GdSeAt in Pmmn
functional: r2SCAN+rVV10 shifted to the HSE06 gap
energy at which direct absorption first reaches 1 per micrometre: 3.05 eV
calculated excess of the optical onset over the energy gap: 0.25 eV
energy at which direct absorption first reaches 10 per micrometre: 3.23 eV
absorption coefficient at 589 nm from direct transitions: 0.00 per μm
η_max of an ideal 0.5 μm thick solar cell (direct transitions only): 4.1 %

strontium scandium vanadium oxide (Sr3ScV2O9) in P-3m1
functional: r2SCAN+U
site-resolved magnetic moment (V): 0.45 μB

Nb2Rh2GaBi in I-42d
functional: r2SCAN + SOC
valence-band spin splitting Δv: 0.00 meV
α (VB spin splitting): 0.06 eV Å
spin-splitting energy ΔE (CB): 0.00 meV

Ag3SeF in P21/c
functional: HSE06
calculated lowest direct bandgap: 0.70 eV
calculated energy gap including spin-orbit interaction: 0.67 eV
calculated smallest direct gap including spin–orbit coupling (SOC): 0.69 eV